compound & symmetry & system & method & remark & result \\
\hline
BaBiO2Br & I4mm & +1% uniaxial strain along [110] & HSE06@PBE & - & calculated lowest direct band-gap energy E$_{dir}$ 3.682 eV \\
In2 N1 P1 & P-4m2 & - & PBE & - & density 5.471 g/cm3; mean nearest-neighbour (NN) spacing 2.326 Å; a 3.895 Å; c-axis lattice parameter 5.494 Å; ⟨d$_{NN}$⟩ (In site, 4-fold coordination) 2.390 Å \\
Cs1 O1 & Immm & -1% equibiaxial strain in (100) & PBEsol & - & minimum optical phonon frequency ω$_{min}$ at the Γ point (imaginary modes negative) 70.55 cm^-1; direction-averaged optical dielectric constant 3.312; static refractive index n(0) averaged over directions 1.820 \\
C3 N3 Ta4 V2 & P-62m & - & WC & - & calculated electronic band gap 0.00 eV \\
Ga2 In3 Sb5 & Cm & -2.4% [100] uniaxial strain & r2SCAN & - & maximum first-shell Ga–neighbour separation r$_{max}$ 2.698 Å \\
Mo1 S1 Se3 Te2 W2 & - & sheet & HSE06@PBE & doubtful & EA 3.21 eV \\
Au1 Cu3 Sn4 & C2/m & - & PBE & - & volume 20.8 Å^3/atom \\
In4TeSeS2 & P3m1 & - & rSCAN & doubtful: it includes the strain energy of another functional's geometry & formation energy per atom -0.61 eV atom⁻¹ \\
Al3 La2 O9 Y1 & Cmmm & at 12 gigapascals & PBEsol & - & maximum first-shell Y–neighbour separation r$_{max}$ 2.602 Å; ΔV/V$_{0}$ -4.980 % \\
Hg1 K1 Na1 Te2 & P-4m2 & - & PBEsol & - & volume 36.4 Å^3/atom \\
Ti3AlC & Pm-3m & - & r2SCAN & - & density of electronic states g(E) within roughly 0.2 eV on either side of the Fermi level 0.567 states/eV per atom \\
C1 N4 V5 & I4/m & - & PET-OMat-S (machine-learned potential) & - & formation energy per atom -0.94 eV atom⁻¹ \\